First-principles data

one palladium atom on free-standing graphene with a single carbon vacancy whose 3 rim atoms are replaced by nitrogen by RPBE on r²SCAN+rVV10 geometries (remark: the same calculation in r2SCAN+rVV10 missed its lab check) -> E_ads at the most favorable site, referenced to the isolated atom, positive for binding 1.76 eV, energy of the transition state for crossing the sheet, with the free atom as zero 1.17 eV, ΔE_min (ref. adatom on pristine sheet) -1.11 eV, energy difference between the penetration transition state and an adatom on the pristine sheet, positive if the transition state is higher 1.82 eV
Al in Fm-3m, F–F complex, with each F sitting off-centre in its own Al vacancy,, 108-site supercell, 2.28 Å apart, on lattice sites 4.88 Å apart, sharing 2 host neighbours, each F beside 3 Al by r²SCAN (remark: this method missed its lab check on indium's pairs in Cu and Ag; may include binding to the vacancy beside F; the interaction reaches far, so further shells and periodic images may matter) -> pair binding energy (positive when binding is favorable) 0.383 eV
single V atom on defective monolayer h-BN (free-standing, 4-atom vacancy: one N and its three first neighbours) by HSE06+rVV10 on r²SCAN+rVV10 geometries (remark: the same calculation in r2SCAN+rVV10 missed its lab check) -> E_ads at the most favorable site, referenced to the isolated atom, positive for binding 9.45 eV, ΔE_min (ref. adatom on pristine sheet) -8.90 eV
Cu in Fm-3m, B-O pair (interstitial B and interstitial O), 108-site supercell, 4.26 Å apart, sharing no host neighbours, B beside 6 Cu, O beside 6 Cu by RPBE on rescaled r²SCAN geometries (remark: not checked against measurements; the lone B has another site of nearly the same energy; may not be converged with the k-mesh) -> pair binding energy (positive when binding is favorable) 0.039 eV
one Rh atom on free-standing monolayer h-BN with a single B vacancy, at 4% biaxial tension by rev-vdW-DF2 on r²SCAN+rVV10 geometries (remark: the same calculation in r2SCAN+rVV10 missed its lab check) -> E_ads at the most favorable site, referenced to the isolated atom, positive for binding 9.10 eV, energy of the transition state for crossing the sheet, with the free atom as zero -7.63 eV, ΔE_min (ref. adatom on pristine sheet) -7.48 eV, energy difference between the penetration transition state and an adatom on the pristine sheet, positive if the transition state is higher -6.01 eV
single Al atom on freestanding pristine monolayer MoSe2 in the 1H phase by r²SCAN+rVV10 (remark: this method missed its lab check) -> E_ads at the most favorable site, referenced to the isolated atom, positive for binding 1.36 eV, energy of the transition state for crossing the sheet, with the free atom as zero 0.62 eV, adsorption energy at the most stable site relative to bulk Al, negative if more stable than the bulk 2.37 eV, transition-state energy for passing through the sheet, relative to bulk Al 4.35 eV
one silver atom on free-standing graphene with a single carbon vacancy whose 3 rim atoms are replaced by nitrogen by RPBE on r²SCAN+rVV10 geometries (remark: the same calculation in r2SCAN+rVV10 missed its lab check) -> E_ads at the most favorable site, referenced to the isolated atom, positive for binding 1.26 eV, energy of the transition state for crossing the sheet, with the free atom as zero 3.29 eV, ΔE_min (ref. adatom on pristine sheet) -1.50 eV, energy difference between the penetration transition state and an adatom on the pristine sheet, positive if the transition state is higher 3.04 eV
one zinc atom on free-standing graphene with a double vacancy whose 4 edge atoms are replaced by nitrogen by HSE06+rVV10 on r²SCAN+rVV10 geometries (remark: the same calculation in r2SCAN+rVV10 missed its lab check) -> E_ads at the most favorable site, referenced to the isolated atom, positive for binding 4.07 eV, ΔE_min (ref. adatom on pristine sheet) -3.92 eV